Calculations on Tl$_{2}$HgPaI$_{6}$ [No. 146] with r²SCAN+rVV10 yield a spacing between the uppermost valence band and the next one of like spin of 1.04 eV and an energy separation between the spin-up and spin-down valence-band maxima of 1.04 eV.
Calculations on Pr5B2C5 [P4/ncc] with r²SCAN yield a praseodymium 5d occupation number per atom of 1.9, a boron 2p occupation number per atom of 2.3, a carbon 2p occupation number per atom of 3.3 and a band center ε_2p − E$_{F}$ of occupied C states of -2.65 eV.
With r²SCAN+rVV10, we obtain for C$_{30}$H$_{26}$N$_{8}$NiO$_{4}$S$_{6}$ [No. 2] a heat of formation of -0.02 eV per atom.
Calculations on In$_{3}$Bi [No. 139] with r²SCAN+rVV10 yield a Fermi-level density of states g(E$_{F}$) in the presence of SOC of 0.41 per eV per atom.
With r²SCAN+rVV10 shifted to the HSE06 gap, we obtain for C$_{6}$H$_{3}$OP [No. 62] a n(0) of 1.75, an electronic contribution to the dielectric constant of 3.05, an index of refraction n for 589 nm light of 1.79, a birefringence in the long-wavelength limit of 0.117, a birefringence at 589 nm of 0.134 and an Abbe value of 25.
With r²SCAN, we obtain for NbPd$_{6}$Te [No. 123] a tellurium 5p occupation number per atom of 4.1 and a band center ε_5p − E$_{F}$ of occupied Te states of -4.45 eV.
With r²SCAN, we obtain for Hf$_{2}$ZrCo$_{4}$Si$_{4}$ [No. 71] a mean atoms-in-molecules (AIM) charge on Hf of 1.66 e, a mean atoms-in-molecules (AIM) charge on Zr of 1.55 e, a mean atoms-in-molecules (AIM) charge on Co of -0.59 e and a mean atoms-in-molecules (AIM) charge on Si of -0.62 e.
Calculations on GdNi$_{2}$Hg [No. 51] with r²SCAN yield a bulk resistivity times mean free path along the axis where the product is largest of 18.3 ×10⁻¹⁶ Ω m².
When YMnO3 (hexagonal, P63cm) is measured, the refractive index is 4 (far infrared, 15 to 50 cm-1, far-infrared transmission). With r²SCAN+U shifted to the HSE06 gap, we obtain for paraelectric hexagonal yttrium manganite a n(0) of 2.10, an electronic contribution to the dielectric constant of 4.41, an index of refraction n for 589 nm light of 2.25, a birefringence in the long-wavelength limit of 0.123, a birefringence at 589 nm of 0.341 and a photon energy hν at the 1 per micron onset of direct absorption of 2.57 eV.
With r²SCAN+rVV10, we obtain for KAuTe [No. 194] a bulk modulus B$_{0}$ of 34 GPa.
Calculations on HfTi$_{2}$ZnN [No. 123] with r²SCAN yield a mean Hf Bader volume of 15.4 Å3, a mean Ti Bader volume of 11.9 Å3, a mean Zn Bader volume of 22.4 Å3 and a mean N Bader volume of 11.7 Å3.
Calculations on CeCuSe$_{2}$ [No. 14] with r²SCAN yield an elastic stiffness constant C$_{44}$ of 37.4 GPa, an elastic stiffness constant C$_{55}$ of 30.4 GPa, an elastic stiffness constant C$_{66}$ of 41.1 GPa, an elastic stiffness constant C$_{15}$ of 3.9 GPa, an elastic stiffness constant C$_{25}$ of -2.6 GPa and an elastic stiffness constant C$_{35}$ of -0.8 GPa.